HSE06 hybrid DFT run on monoclinic ZrNi2Te3 [#11] finished: calculated bandgap energy = 0.00 eV
r2SCAN meta-GGA run on monoclinic CoSi [#12] finished: calculated bandgap energy = 0.00 eV
r2SCAN meta-GGA run on monoclinic SnPtMg4 [#15] finished: calculated bandgap energy = 0.00 eV
HSE06 hybrid DFT run on monoclinic Pu2CeRb3Se6 [#12] finished: calculated bandgap energy = 2.04 eV